{"compound": "bare W(110)", "system": "reaction [CH3O3S]* + MoCl5 → Cl* + [CH3O3S]MoCl4* at a full inhibitor layer of methanesulfonic acid (bound by MeSO3H → CH3SO3* + ½ H2; 6.1 per nm²), 1.48 nm² cell", "method": "r2SCAN+rVV10", "remark": "not checked against measurements; from a constrained structure, not a true saddle; the adsorbed precursor is ionized, so this holds only at about one per cell", "activation barrier from the adsorbed state [eV]": 4.41}
{"compound": "amorphous MoO3 with 4.1 OH per nm² (a model of molybdenum's native oxide)", "system": "reaction O-H* + Mo(NtBu)2(NMe2)2 → O-Mo(NtBu)(NHtBu)(NMe2)2* (Mo(NtBu)2(NMe2)2 = bis(tert-butylimido)bis(dimethylamido)molybdenum), 1.46 nm² cell", "method": "r2SCAN+rVV10", "remark": "this method missed its lab check on barriers; a lower path may exist; an electron probably moves on adsorption; one patch of a glass that a learned potential made; the adsorbed molecule is an ion", "activation barrier from the adsorbed state [eV]": 0.30}
{"compound": "otherwise H-saturated 4H-SiC(000-1)", "system": "reaction SiCl4(g) → SiCl3* + Cl* (dissociative adsorption) at two neighbouring top atoms (bare C and bare C), surface cell area 0.98 nm²", "method": "HSE06-D3(BJ)//r2SCAN+rVV10", "remark": "r2SCAN+rVV10 missed its lab check on barriers; a spin crossing wasn't calculated", "activation energy from the adsorbed state [eV]": 1.10, "ETS relative to separated reactants [eV]": 0.52, "barrier for the reverse reaction [eV]": 3.59, "energetic span δE, max(Ej − Ei) with state j after state i [eV]": 1.10}
{"compound": "H-covered Si(001)-2×1, with one Sn atom in the nearest like top site that isn't bonded to the site", "system": "reaction H* + H* → H2(g) (recombinative desorption) at the two atoms of one dimer (Si-H and Si-H), 2.36 nm² cell", "method": "RPBE//r2SCAN+rVV10", "remark": "r2SCAN+rVV10 missed its lab check on barriers", "forward activation energy [eV]": 2.53, "Eb,rev referenced to the adsorbed products [eV]": 0.69}
{"compound": "hydroxylated α-cristobalite SiO2(101) with 4.9 single silanols per nm²", "system": "reaction O-H* + SiMe3(NMe2) → O-SiMe3* + HNMe2 (first ligand exchange), surface cell area 1.63 nm²", "method": "HSE06-D3(BJ)//r2SCAN+rVV10", "remark": "r2SCAN+rVV10 missed its lab check on barriers", "activation energy from the adsorbed state [eV]": 0.65, "ETS relative to separated reactants [eV]": -0.40, "Eb,rev referenced to the adsorbed products [eV]": 1.49, "Ea,overall incl. desorption (largest energy increase from any state to a later one) [eV]": 0.82}
{"compound": "clean Si(001)-(2×1) surface, εxx = εyy = −1.5%", "system": "reaction PH3(g) → PH2* + H* (dissociative adsorption) at the two atoms of one dimer (bare Si and bare Si), surface cell area 2.29 nm²", "method": "HSE06-D3(BJ)//r2SCAN+rVV10", "remark": "r2SCAN+rVV10 missed its lab check on barriers", "activation energy from the adsorbed state [eV]": 0.84, "ETS relative to separated reactants [eV]": -0.60, "barrier for the reverse reaction [eV]": 1.80}
{"compound": "bare monoclinic HfO2(-111)", "system": "reaction SiMe3Cl → SiMe3* + Cl* (dissociative adsorption), surface cell area 1.31 nm²", "method": "rev-vdW-DF2//r2SCAN+rVV10", "remark": "r2SCAN+rVV10 missed its lab check on barriers; a lower path may exist", "activation energy from the adsorbed state [eV]": 0.50, "ETS relative to separated reactants [eV]": -0.19, "barrier for the reverse reaction [eV]": 1.67, "energetic span δE, max(Ej − Ei) with state j after state i [eV]": 0.50}
{"compound": "bare Ru(0001)", "system": "reaction HexSH → C6H13S* + H* (by S-H scission; HexSH = hexanethiol), 1.01 nm² cell", "method": "RPBE//r2SCAN+rVV10", "remark": "r2SCAN+rVV10 missed its lab check on barriers; a lower path may exist", "activation barrier from the adsorbed state [eV]": 0.14, "ETS relative to the separated reactants [eV]": -0.18}
{"compound": "non-crystalline TiO2 with 4.1 surface OH groups per square nanometer", "system": "reaction BuSH → SBu* + H* (by S-H scission; BuSH = butanethiol), 1.46 nm² surface unit cell", "method": "r2SCAN+rVV10", "remark": "this method missed its lab check on barriers; one patch of a glass that a learned potential made", "activation barrier from the adsorbed state [eV]": 0.31, "ETS relative to the separated reactants [eV]": -0.81}
{"compound": "otherwise H-covered Si(111)", "system": "reaction CH3* + H* → CH4(g) (recombinative desorption) at two neighbouring top atoms (Ge-CH3 and Ge-H), 1.15 nm² cell", "method": "r2SCAN+rVV10", "remark": "this method missed its lab check on barriers; a state with two lone dangling bonds may have a lower, spin-polarized form", "forward activation energy [eV]": 2.58, "Eb,rev referenced to the adsorbed products [eV]": 1.26}
{"compound": "non-crystalline Al2O3 with 7.2 surface OH groups per square nanometer", "system": "reaction PH3 → PH2* + H*, 1.11 nm² surface unit cell", "method": "r2SCAN+rVV10", "remark": "this method missed its lab check on barriers; includes a surface proton's move; one patch of a glass that a learned potential made; the slab has a lower form", "activation barrier from the adsorbed state [eV]": 2.39}
{"compound": "H-covered 4H-SiC(000-1) with bilayer steps", "system": "reaction Cl(g) + H* → HCl(g) (abstraction by a radical) at a surface Si atom at a step's edge, 2.62 nm² cell", "method": "ωB97M-V//r2SCAN+rVV10 with a CCSD(T) cluster correction", "remark": "r2SCAN+rVV10 missed its lab check on barriers; a barrierless path may exist; a carrier lies partly on the slab's underside; no saddle was found; the surface has already gained unpaired spins", "activation energy from the adsorbed state [eV]": 0.32}
{"compound": "non-crystalline Si3N4 with 4.3 surface NH2 and 4.3 surface NH per square nanometer", "system": "reaction N-H* + TaCl5 → N-TaCl4* + HCl, 1.16 nm² surface unit cell", "method": "ωB97M-V//r2SCAN+rVV10", "remark": "r2SCAN+rVV10 missed its lab check on barriers; includes a surface proton's move; its edge-sharing tetrahedra may be unusually reactive; one patch of a glass that a learned potential made; the slab has a lower form", "activation barrier from the adsorbed state [eV]": 1.08}
{"compound": "TiN(111) with NH adsorbed at full coverage in the would-be N positions of the next layer", "system": "reaction N-H* + MoO2Cl2 → N-MoOCl2(OH)*, 0.93 nm² surface unit cell", "method": "r2SCAN+rVV10", "remark": "this method missed its lab check on barriers; crowded by its periodic images; the adsorbed molecule is an ion", "activation barrier from the adsorbed state [eV]": 0.67}
{"compound": "bare Cu(111)", "system": "reaction [C2F3O2]* + HfCp(NMe2)3 → NMe2* + [C2F3O2]Hf(C5H5)(NMe2)2* (HfCp(NMe2)3 = (cyclopentadienyl)tris(dimethylamido)hafnium) at a full inhibitor layer of CF3COOH (bound by CF3COOH → C2O2F3* + ½ H2; 6.1 per nm²), 1.48 nm² cell", "method": "optB88-vdW//r2SCAN+rVV10", "remark": "not checked against measurements; a surface atom is drawn up, over an unknown barrier; an unconfirmed saddle; its electronic state is in doubt; the adsorbed precursor is ionized, so this holds only at about one per cell", "activation barrier from the adsorbed state [eV]": 1.92}
{"compound": "otherwise clean GaN(10-10) surface", "system": "reaction H* + H* → H2(g) (recombinative desorption) at two top atoms that surface each other across a trough (Ga-H and N-H), surface cell area 1.32 nm²", "method": "HSE06-D3(BJ)//r2SCAN+rVV10", "remark": "r2SCAN+rVV10 missed its lab check on barriers", "forward activation energy [eV]": 1.46, "Eb,rev referenced to the adsorbed products [eV]": 0.13, "Ea,overall incl. desorption (largest energy increase from any state to a later one) [eV]": 1.52}
{"compound": "Mo(110), with half a layer of O in threefold hollows (2×1)", "system": "reaction H2O → OH* + H* (dissociative adsorption), 1.12 nm² cell", "method": "r2SCAN+rVV10", "remark": "this method missed its lab check on barriers", "activation energy from the adsorbed state [eV]": 0.32, "ETS relative to separated reactants [eV]": -0.46, "barrier for the reverse reaction [eV]": 0.56}
{"compound": "non-crystalline InGaZnO4 with 6.9 surface OH per nm²", "system": "reaction O-H* + O-Hf(NEtMe)3* → (O)2Hf(NEtMe)2* + HNEtMe (later ligand exchange; following O-H* + Hf(NEtMe)4 → O-Hf(NEtMe)3* + HNEtMe; the grafted Hf is bonded to two O of the surface), surface cell area 1.16 nm²", "method": "HSE06-D3(BJ)//r2SCAN+rVV10", "remark": "r2SCAN+rVV10 missed its lab check on barriers; a higher saddle may lie on the way; may be largely strain; one patch of a glass that a learned potential made", "forward barrier from the beginning of the reaction path [eV]": 0.44, "Eb,rev referenced to the adsorbed products [eV]": 0.30}
{"compound": "clean GaN (10-10)", "system": "reaction Zn (adatom) + Ga (top layer) → Zn (top layer) + Ga (adatom) (an adatom's exchange into the top layer), surface cell area 1.32 nm²", "method": "HSE06-D3(BJ)//r2SCAN+rVV10", "remark": "not checked against measurements", "forward activation energy [eV]": 1.27, "barrier for the reverse reaction [eV]": 1.48}
{"compound": "α-AlF3 (01-12) surface with one additional AlF3 unit on it", "system": "ligand transfer F* + GaCl3 → Cl* + GaFCl2, which hands Cl to the added Al atom (originally bonded to 5 F), surface unit cell of 1.92 nm²", "method": "r2SCAN+rVV10", "remark": "this method missed its lab check on barriers; a higher saddle may lie on the way; a lower path may exist; the barrier may be largely the molecule's release from another site", "activation energy from the adsorbed state [eV]": 2.07, "transition state energy with respect to the separated reactants [eV]": 0.05, "reverse barrier height referenced to the adsorbed products [eV]": 1.05, "Ea,overall (largest rise from any state to a later one, incl. desorption) [eV]": 2.69}
{"compound": "hydroxylated monoclinic ZrO2(-111), with 4.5 bridging OH per nm²", "system": "reaction O-H* + InMe3 → O-InMe2* + CH4 (first ligand exchange), 1.33 nm² surface cell", "method": "rev-vdW-DF2//r2SCAN+rVV10", "remark": "r2SCAN+rVV10 missed its lab check on barriers", "activation energy from the adsorbed state [eV]": 0.65, "TS energy relative to isolated reactants [eV]": -0.42, "reverse activation barrier Ea,r with respect to the adsorbed products [eV]": 1.73, "overall ΔE‡ including the desorption step (greatest rise from any state to any that follows it) [eV]": 0.65}
{"compound": "H/Ge(110) at a coverage of one H on every top-layer Ge atom", "system": "etch step (*Ge)(*GeH)2GeH + MeOH(g) → (*Ge)(*GeH)2Ge(OCH3) + H2(g) (MeOH replacing H), 1.36 nm² supercell", "method": "r2SCAN+rVV10", "remark": "this method missed its lab check on barriers", "activation energy from the adsorbed state [eV]": 1.71, "TS energy relative to isolated reactants [eV]": 1.48, "reverse activation barrier with respect to the adsorbed final state [eV]": 1.67, "effective activation energy Ea,eff (largest rise from any state to any subsequent state, desorption included) [eV]": 1.71}
{"compound": "amorphous Si-O-C network in which 9% of the atoms are C and none are H (model stoichiometry Si42C10O64)", "system": "reaction Si-C + H2O → Si-OH + H-C of one molecule with one Si-C bond, at the bond with the lowest-energy activated complex found", "method": "r2SCAN on r2SCAN+rVV10 geometries", "remark": "barely checked against measurements; the glass is a bond-switching model; probably about 0.2 eV too low, to judge by coupled cluster on molecules", "activation energy relative to the molecule's lowest-energy state next to the bond [eV]": 0.77}